First-principles data

- gaseous W(CO)5(py)⁻, anion of: pentacarbonyl(pyridine)tungsten: ωB97M-V//ωB97X-D3(BJ) lowest-energy spin multiplicity 2
- gaseous Cr(CO)5(SMe2)⁺, cation of: pentacarbonyl(dimethyl sulfide)chromium: ωB97M-V//ωB97X-D3(BJ) lowest-energy spin multiplicity 2
- gaseous Ni(CH3CH(CH3)O)Cl: ωB97M-V//ωB97X-D3(BJ) 2S+1 (ground state) 3
- gaseous Rh(CH3CH2O)Cl2: ωB97M-V//ωB97X-D3(BJ) 2S+1 (ground state) 1
- gaseous Mn(iPr-amd)2⁺, cation of: bis(N,N'-diisopropylacetamidinato)manganese: ωB97M-V//ωB97X-D3(BJ) lowest-energy spin multiplicity 5
- gaseous Fe(CO)3(thf)⁻, anion of: tricarbonyl(tetrahydrofuran)iron: ωB97M-V//ωB97X-D3(BJ) (remark: spin-contaminated) lowest-energy spin multiplicity 2
- gaseous V(SiMe3)Cl3⁻, anion of: trichloro(trimethylsilyl)vanadium: ωB97M-V//ωB97X-D3(BJ) lowest-energy spin multiplicity 3
- gaseous Ni(Me-amd)2⁻, anion of: bis(N,N'-dimethylacetamidinato)nickel: ωB97M-V//ωB97X-D3(BJ) lowest-energy spin multiplicity 2
- gaseous NiClF: ωB97M-V//ωB97X-D3(BJ) 2S+1 (ground state) 3
- gaseous Ir(NH2)2F4: ωB97M-V//ωB97X-D3(BJ) 2S+1 (ground state) 4
- gaseous Ru(NH2)2Cl2: ωB97M-V//ωB97X-D3(BJ) 2S+1 (ground state) 1
- gaseous RuH4F: ωB97M-V//ωB97X-D3(BJ) 2S+1 (ground state) 2
- gaseous W(CH3O)2Br3: ωB97M-V//ωB97X-D3(BJ) 2S+1 (ground state) 2
- gaseous Mo(N(CH3)2)F4: ωB97M-V//ωB97X-D3(BJ) 2S+1 (ground state) 2